{"formula": "ordered KMg0.5Zn0.5As", "sg": "P-4m2", "xc": "HSE06+D3", "volume [Å3/atom]": 23.6}
{"formula": "As1 Fe1 Nb1", "sg": "F-43m", "xc": "r2SCAN", "modulus of rigidity [GPa]": 105, "Young's modulus [GPa]": 269}
{"formula": "ThCoGa", "sg": "P4/nmm", "xc": "r2SCAN", "K_0 [GPa]": 78}
{"formula": "Tl2Mg12Cd4InAlSe18", "sg": "P1", "xc": "r2SCAN", "K_0 [GPa]": 46}
{"formula": "F6 Mg1 Ni2", "sg": "P-31m", "xc": "r²SCAN+U+rVV10", "modulus of rigidity [GPa]": 51, "Young's modulus [GPa]": 133}
{"formula": "ordered LaCuTe1.5Se0.5", "sg": "P-1", "case": "elements: metals", "xc": "r2SCAN", "remark": "another defect is cheaper", "lowest antisite pair formation energy [eV]": 1.82}
{"formula": "Li1 N3 Zr2", "sg": "Immm", "xc": "r2SCAN", "calculated density [g/cm3]": 5.47, "ΔE vs. competing phases [meV per atom]": -75, "cohesive energy [eV/atom]": 6.26}
{"formula": "Zn4Be2As3N9", "sg": "P21", "xc": "HSE06", "calculated minimum direct band gap [eV]": 3.92, "calculated fundamental gap including spin–orbit effects [eV]": 3.85, "calculated density [g/cm3]": 5.57, "ΔE vs. competing phases [meV per atom]": 118}
{"formula": "AgCu2TaTe2S2", "sg": "Cmm2", "xc": "r2SCAN", "calculated density [g/cm3]": 5.92, "ΔE vs. competing phases [meV per atom]": 33, "cohesive energy [eV/atom]": 4.13}
{"formula": "LiCu3O4", "sg": "P2/m", "xc": "r2SCAN", "remark": "the magnetic order is undecided", "maximum local magnetic moment [Bohr magnetons]": 0.39, "J_s [T]": 0.00, "magnitude of the spin polarisation of the Fermi-level density of states [%]": 0.00, "E(lowest non-FM order) − E(FM) [meV per magnetic atom]": -6}
{"formula": "As2 S2 W1", "sg": "Pc", "xc": "r²SCAN+rVV10", "volume [Å3/atom]": 20.9}
{"formula": "Ge3 La2 Th2", "sg": "I213", "case": "(100)-oriented surface, another cut", "xc": "r2SCAN", "specific surface energy [J/m²]": 1.13}
{"formula": "Ho2Mn2O7 pyrochlore", "xc": "r²SCAN+U", "E_f [eV/atom]": -2.94}
{"formula": "GeB39P40", "sg": "P-4", "xc": "r²SCAN+rVV10", "volume [Å3/atom]": 11.8}
{"formula": "cubic perovskite SrSiO3", "xc": "G₀W₀@r²SCAN, before the exciton", "one-shot GW bandgap before subtracting the exciton binding energy [eV]": 5.88}
{"formula": "Mn1 O1", "sg": "P63/mmc", "case": "(0001)-oriented surface, on: cation", "xc": "r²SCAN+U", "O adsorption energy at a metal or metalloid cation site [eV]": 1.90}
{"formula": "ordered BeGe0.5Si0.5As2", "sg": "Pc", "xc": "r²SCAN+rVV10", "net spin moment [μ_B/atom]": 0.00}
{"formula": "Mg4As2Te", "sg": "P63/mmc", "xc": "HSE06+D3", "net spin moment [μ_B/atom]": 0.00}
{"formula": "Cs1 Rb2 S1 Se3 V1", "sg": "Pnma", "xc": "G0W0 with spin-orbit coupling", "calculated band gap E_g [eV]": 2.85}
{"formula": "C4 N1 Ti4 V1", "sg": "I4/m", "xc": "r2SCAN", "modulus of rigidity [GPa]": 200, "Young's modulus [GPa]": 480}
{"formula": "B1 Ge2 Ni6", "sg": "P-62m", "case": "(10-10)-oriented surface, no spin", "xc": "r2SCAN", "workfunction [eV]": 4.90}
{"formula": "As4 Hf5", "sg": "I4/m", "xc": "r2SCAN", "remark": "the magnetic order is undecided", "maximum local magnetic moment [Bohr magnetons]": 0.16, "J_s [T]": 0.04, "magnitude of the spin polarisation of the Fermi-level density of states [%]": 9}
{"formula": "Hg1 Ta2 Ti1 W5", "sg": "P4/nmm", "xc": "r2SCAN", "maximum local magnetic moment [Bohr magnetons]": 1.03, "magnitude of the spin polarisation of the Fermi-level density of states [%]": 2}
{"formula": "Ba1 Ge1 N8 Si5", "sg": "Cm", "case": "B_Si center", "xc": "r²SCAN, against HSE06's band edges", "donor transition level below the conduction band minimum [eV]": 3.56, "acceptor charge transition level referenced to the VBM [eV]": 1.63, "distance of the deepest charge transition level from the closer band edge [eV]": 1.63}
{"formula": "Cs3ZnBr5", "sg": "I4/mcm", "case": "(100) surface", "xc": "r2SCAN", "VBM depth below vacuum [eV]": 5.78}
{"formula": "Cu2NiO4", "sg": "C2/m", "xc": "r2SCAN", "volume [Å3/atom]": 10.2}
{"formula": "K2TiGeSi2O9", "sg": "P21/m", "xc": "r²SCAN+U", "net spin moment [μ_B/atom]": 0.00}
{"formula": "B1 Ru2", "sg": "P63/mmc", "xc": "r2SCAN", "K_0 [GPa]": 319}
{"formula": "Al2 Hg2 Ni6 Pd2 Zn5", "sg": "Cmmm", "xc": "r2SCAN", "net spin moment [μ_B/atom]": 0.00}
{"formula": "pyrochlore-type In2Si2O7", "case": "H_i center", "xc": "r²SCAN, against HSE06's band edges", "H⁺ interstitial formation energy at the top of the valence band (chemical potential from H2 gas) [eV]": -1.15}
{"formula": "Rh4Zn2SnGe", "sg": "P4/mmm", "case": "(112) surface", "xc": "r²SCAN+rVV10", "specific surface energy [J/m²]": 1.58}
{"formula": "Am1 Cs1 S1 Se2 Zn1", "sg": "Cmcm", "xc": "r2SCAN", "E_f [eV/atom]": -1.51}